DFT results

LaPdF6 (P-1) was studied in DFT-r2SCAN, where its hull distance equals 75 meV/atom, its cohesive energy (E<sub>coh</sub>) equals 4.58 eV per atom and its crystal density equals 5.50 g/cm^3.
Within DFT-r2SCAN, tetragonal ScAuIn<sub>2</sub> (No. 139) is found to have a number of electrons in occupied 3d states per Sc atom of 1.9, an occupied Sc 3d band centre relative to E<sub>F</sub> of -2.05 eV, a number of electrons in occupied 5d states per Au atom of 9.6, an occupied Au 5d band centre relative to E<sub>F</sub> of -5.13 eV, a number of electrons in occupied 5s states per In atom of 1.2 and an occupied In 5s band centre relative to E<sub>F</sub> of -5.79 eV.
BaCoGa3 (Pm-3m) was studied in DFT-r2SCAN, where its number of electrons in occupied 5p states per Ba atom equals 5.9, its occupied Ba 5p band centre relative to E<sub>F</sub> equals -13.82 eV, its number of electrons in occupied 3d states per Co atom equals 8.0, its occupied Co 3d band centre relative to E<sub>F</sub> equals -2.48 eV, its number of electrons in occupied 4s states per Ga atom equals 1.4 and its occupied Ga 4s band centre relative to E<sub>F</sub> equals -6.44 eV.
monoclinic SrCa<sub>4</sub>Pd<sub>2</sub> (No. 11) was studied in DFT-r2SCAN, where its NN Ca–Pd separation equals 2.90 Å and its NN Sr–Pd separation equals 3.11 Å.
Within DFT-r2SCAN, tetragonal BaZnPF (No. 129) is found to have a mean atoms-in-molecules (AIM) charge on Ba of 1.57 e, a mean atoms-in-molecules (AIM) charge on Zn of 0.61 e, a mean atoms-in-molecules (AIM) charge on P of -1.32 e and a mean atoms-in-molecules (AIM) charge on F of -0.85 e.
Within DFT-r2SCAN, monoclinic Ti<sub>2</sub>TaNbC<sub>4</sub> (No. 10) is found to have a density of states at the Fermi level with spin-orbit coupling of 0.30 per eV per atom and an E<sub>coh</sub> with spin-orbit coupling of 7.57 eV per atom.
rhombohedral Na<sub>2</sub>CaMnF<sub>6</sub> (No. 146) was studied in r²SCAN+U, where its saturation magnetization equals 0.42 T.
Within DFT-r2SCAN, Zr2FePd (P4/mmm) is found to have a net magnetization of 0.00 Bohr magnetons per atom.
KZn2Ge2 (I4/mmm) was studied in DFT-r2SCAN, where its average interband ε₂ between 800 and 2500 nm equals 6.2.
Within r²SCAN shifted to the HSE06 gap, orthorhombic La<sub>2</sub>TiO<sub>5</sub> is found to have a zero-frequency electronic refractive index of 1.99, a high-frequency dielectric constant ε<sub>∞</sub> of 3.98, a refractive index at 589 nm of 2.04, a long-wavelength birefringence of 0.005, a double refraction for 589 nm light of 0.007 and a V<sub>d</sub> of 35.
Within r²SCAN with spin–orbit coupling, cubic Cu<sub>6</sub>FeSnS<sub>8</sub> (No. 216) is found to have a μ<sub>orb</sub> of Cu (spins ∥ a) of 0.017 Bohr magnetons and a μ<sub>orb</sub> of Fe (spins ∥ a) of 0.032 Bohr magnetons.
Within DFT-r2SCAN, orthorhombic Co<sub>2</sub>Ni<sub>3</sub>Ir (No. 65) is found to have a mean Co Bader volume of 10.3 Å³, a mean Ni Bader volume of 10.5 Å³ and a mean Ir Bader volume of 16.3 Å³.
monoclinic V<sub>2</sub>W<sub>5</sub> (No. 12) was studied in DFT-r2SCAN, where its interband contribution to ε<sub>2</sub> at 0.5 eV equals 41, its interband contribution to ε<sub>2</sub> at 0.75 eV equals 36, its interband contribution to ε<sub>2</sub> at 1 eV equals 35, its interband contribution to ε<sub>2</sub> at 1.25 eV equals 35, its interband contribution to ε<sub>2</sub> at 1.5 eV equals 30 and its interband contribution to ε<sub>2</sub> at 2 eV equals 23.
orthorhombic Y<sub>6</sub>FeAs<sub>2</sub> (No. 26) was studied in DFT-r2SCAN, where its Fe local moment equals -2.62 Bohr magnetons.
Within r²SCAN+rVV10, orthorhombic LaSn<sub>2</sub>Se<sub>4</sub> (No. 63) is found to have a number of electrons in occupied 5d states per La atom of 1.8, a number of electrons in occupied 4f states per La atom of 0.2, an occupied La 4f band centre relative to E<sub>F</sub> of -1.91 eV, a number of electrons in occupied 5s states per Sn atom of 1.7, an occupied Sn 5s band centre relative to E<sub>F</sub> of -6.06 eV and a number of electrons in occupied 5p states per Sn atom of 1.8.
Within DFT-r2SCAN, TiIr3Zn2 (Cmmm) is found to have a worst-axis resistivity scaling figure of merit ρ<sub>0</sub> × λ of 20.1 ×10⁻¹⁶ Ω m².